DFT results

transition-state theory on rev-vdW-DF2//r2SCAN+rVV10 predicts that (cyclopentadienyl)tris(dimethylamido)hafnium adsorbed on a full inhibitor layer of methanesulfonic acid (bound by MeSO3H + OH* → CH3SO3* + H2O; 3.4 per nm²) on amorphous SiO₂ with 4.1 OH/nm² (1.45 nm² cell) (remark: not checked against measurements; one patch of a glass that a learned potential made; the slab has a lower form; with estimated vibrations) has a log10 of the rate constant of molecular desorption in s⁻¹ (150 °C) of 12.4.